Calculated properties

We ran r2SCAN+rVV10 on a S monomer on Rh(100) (remark: the program warned about an electronic state) and found that its adatom–Rh bond length (shortest) at the lowest-barrier diffusion transition state is 2.18 angstrom, its z_TS − z_top(clean) for the lowest-barrier hop is 1.73 angstrom, its q_Bader(TS), lowest-barrier hop is -0.31 e and its adatom spin moment magnitude (Hirshfeld) at the lowest-barrier hopping saddle point is 0.00 μB.